Calculated properties

crystal	space group	system	method	result
tetragonal Cd$_{2}$AuAlS$_{4}$	I$\bar{4}$2m	(110)-oriented surface	r²SCAN	surface energy per unit area 0.4 J/m^2
FeVO4	P-1	-	r²SCAN+U	largest atom-resolved magnetic moment 3.91 μB; net magnetization 0.00 T; FM stabilisation energy against the most favourable competing order -23 meV per magnetic atom
SnAs	R-3m	-	HSE	total magnetic moment per atom 0.0 μ_B/atom
ZrNH	Pnma	-	HSE06 with spin-orbit coupling where it matters, averaged at 300 K, over all directions	average hole effective mass (HSE06) 0.32 m₀